gaseous SiH2(NEt2), name: (diethylamido)dihydridosilicon | binary-encounter-Bethe (BEB) theory on Hartree-Fock orbitals with an ωB97M-V threshold (remark: not checked against measurements) | peak total electron-impact ionization cross section: 16.8 Å² | electron energy at the peak of the ionization cross section: 72 eV
SiFI2* → SiI2* + F* on the Si-terminated NbSi2(10-12) surface | harmonic transition-state theory on rev-vdW-DF2 (remark: this method missed its lab check on barriers; the surface itself rearranges) | log10 of the backward rate constant in s⁻¹ (300 °C, per site at unit coverages): 8.5
a-InGaZnO4 (low density, 4.75 g/cc), Ga atom (bonded to 4 O; 3.09 Å from the defect) at interstitial H (charge -1; as H on metal; nearest metals Ga at 1.7 Å, Zn at 1.8 Å, Ga at 3.1 Å, In at 3.4 Å and In at 3.5 Å) | HSE06 on r2SCAN geometries (remark: such values missed their lab check; a learned potential made the glass; usually not the lowest form at this charge) | quadrupole coupling C_Q of ⁷¹Ga: 21.9 MHz
monoclinic zirconia (space group P2_1/c), substitutional W on the Zr site, lowest-energy structure taken separately for each charge | r²SCAN (remark: not checked against measurements) | lowest principal value of the elastic dipole (positive if it expands the crystal) (charge +2, Fermi level at the valence band top): -12.8 eV | middle principal value of the elastic dipole (positive if it expands the crystal) (charge +2, Fermi level at the valence band top): -5.6 eV | highest principal value of the elastic dipole (positive if it expands the crystal) (charge +2, Fermi level at the valence band top): -2.4 eV
methylated amorphous SiO2 with 2.8 Si-CH3/nm² and 1.4 OH/nm² (model of SiOCH), reaction [C2H3O2]* + Ru(dmpd)2 → dmpd* + [C2H3O2]Ru(dmpd) (Ru(dmpd)2 = bis(2,4-dimethylpentadienyl)ruthenium) at a full inhibitor layer of acetic acid (bound by AcOH + OH* → C2H3O2* + H2O; 0.7 per nm²), lateral cell area: 1.45 nm² | ωB97M-V//r2SCAN+rVV10 (remark: not checked against measurements; one patch of a glass that a learned potential made; the slab may have a lower form) | reaction energy (from the separated reactants to the separated products): 1.55 eV
the reactant complex of the gas-phase ligand exchange Pt(acac)2 + AlH3 → PtH(acac) + AlH2(acac), singlet; acac: acetylacetonate | ωB97X-D3(BJ) | Pt-O distance (bond that the reaction breaks): 2.00 Å | Pt-O Mayer bond order (bond that the reaction breaks): 1.01 | Al-H distance (bond that the reaction breaks): 1.60 Å | Al-H Mayer bond order (bond that the reaction breaks): 0.94 | Pt-H distance (bond that the reaction forms): 3.23 Å | Pt-H Mayer bond order (bond that the reaction forms): 0.02
otherwise Cl-covered Si(001)-2×1, reaction Cl* + H* → HCl(g) (recombinative desorption) at the two atoms of one dimer (Ge-Cl and Ge-H), 2.36 nm² cell | transition-state theory on RPBE//r2SCAN+rVV10 (remark: r2SCAN+rVV10 missed its lab check on barriers; the products lie above the transition state) | log10 of the rate constant of crossing the barrier in s⁻¹ (400 °C): 2.4 | log10 of the rate constant of crossing the barrier in s⁻¹ (600 °C): 4.8 | log10 of the rate constant of crossing the barrier in s⁻¹ (800 °C): 6.4 | log10 of the rate constant of crossing the barrier in s⁻¹ (1000 °C): 7.5
monoclinic HfO2 (space group P21/c), interstitial F next to interstitial H, net spin 0 μB at charge 0 and 1 μB at charge -1 | DD-r2SCAN (remark: one charge is never the lowest (negative U); from an extrapolated curve; such barriers missed their lab check, and real ones can be far lower) | classical capture barrier from the configuration-coordinate curves (electron capture at charge 0): 0.07 eV | Marcus capture barrier (electron capture at charge 0): 0.07 eV
bare Ru(0001), pinacolborane adsorbed, 1.01 nm² cell | r2SCAN+rVV10 | change in the cell's dipole moment on adsorption (positive if its positive end points outward): -0.05 e Å | change in work function on adsorption: 0.08 eV | zero-point correction to the adsorption energy: -0.07 eV | harmonic entropy of adsorption (250 °C, 1 bar): -151 J/(mol K)
CH4/Ge(100)-p(2×2), clean surface with buckled dimers, molecularly adsorbed at 0.78 per nm² | ωB97M-V//r2SCAN+rVV10 (remark: the same calculation in r2SCAN+rVV10 missed its lab check) | adsorption energy (negative if bound): -0.23 eV
a-Al2O3 on a-InGaZn4O7, Zn atom (bonded to 5 O at 1.96 to 2.25 Å; 2.4 Å into the amorphous InGaZn4O7 from the interface) in a stack | HSE06 ΔSCF (remark: atoms' shifts narrowly missed their lab check; one small model of the interface) | core-level Zn 2p binding-energy shift (relative to the mean line inside the amorphous InGaZn4O7): -0.28 eV
tetragonal (P42/nmc) ZrO2 with Co on 6.25% of the cation sites and compensating vacancies on 3.12% of the O sites, stress-free, one quasi-random Zr30Co2O62 cell | PBEsol (remark: the same calculation in r2SCAN+rVV10 missed its lab check) | mean static permittivity (at fixed strain): 44.6 | lowest principal static permittivity (at fixed strain): 22.1 | middle principal static permittivity (at fixed strain): 52.6 | highest principal static permittivity (at fixed strain): 59.2